{"compound": "TaNi5", "space_group": "F-43m", "system": "neutral Ni on the Ta site (Ni_Ta), 24-atom cell", "method": "HSE", "remark": "doubtful", "net spin moment of the cell [μB]": 11.03, "largest spin moment on one atom [μB]": 1.313}
{"compound": "rocksaline MgMoN2", "system": "Au-on-Mg substitution (Au_Mg), 1 in 8", "method": "r2SCAN+rVV10", "remark": "doubtful", "net spin moment of the cell [μB]": 0.400, "largest spin moment on one atom [μB]": 0.140}
{"compound": "In2GaSe3", "space_group": "C2/m", "system": "neutral Ga vacancy, 36-atom cell", "method": "LDA", "net spin moment of the cell [μB]": 1, "largest spin moment on one atom [μB]": 0.515}
{"compound": "CrRh8", "space_group": "I4/mmm", "system": "neutral Cr on the Rh site (Cr_Rh) (next to 2 Cr and 10 Rh), 27-atom cell", "method": "MVS", "net spin moment of the cell [μB]": 1.11, "largest spin moment on one atom [μB]": 2.867}
{"compound": "CoPO4", "space_group": "Pnma", "system": "As-on-P substitution (As_P), 25% As", "method": "mBEEF", "remark": "not the ground state", "net spin moment of the cell [μB]": 16, "largest spin moment on one atom [μB]": 3.059}
{"compound": "Ba2NH", "space_group": "R3m", "system": "C substituting for N, 1 in 7", "method": "GGA-PBEsol", "net spin moment of the cell [μB]": 0.999, "largest spin moment on one atom [μB]": 0.320}
{"compound": "TaAgS2", "space_group": "P63/mmc", "system": "neutral vacant Ta site (Va_Ta), 32-atom cell", "method": "r2SCAN+rVV10", "remark": "doubtful: the moment doesn't fit the electron count, so bands are partly filled on this k-mesh", "net spin moment of the cell [μB]": 0.584, "largest spin moment on one atom [μB]": 0.052}
{"compound": "Sr2ScSbO6", "space_group": "I4/m", "system": "neutral Sb-on-Sr antisite, 30-atom cell", "method": "r²SCAN", "net spin moment of the cell [μB]": 1, "largest spin moment on one atom [μB]": 0.231}